AlGa2InO6(22-1) surface (#15) / DFT-r2SCAN / specific surface energy 1.20 J/m²
CuZr4P(310) surface (#124) / DFT-r2SCAN / specific surface energy 1.96 J/m²
Ga2AlAsSe3 (P1), (01-1) surface / DFT-r2SCAN / specific surface energy 0.45 J/m²
Sc2O(311) surface (#227) / DFT-r2SCAN / specific surface energy 1.45 J/m²
InCd2AgSe4(31-3) surface (#8) / r2SCAN+rVV10 / specific surface energy 0.45 J/m²
Ga5As3Te3 (Cm), (512) surface / r2SCAN+rVV10 / specific surface energy 0.65 J/m²
BaSn(BO3)2 (R-3), (0001) surface / DFT-r2SCAN / specific surface energy 0.87 J/m²
wolframite-type WNiO4(010) surface / r2SCAN+U / specific surface energy 0.78 J/m²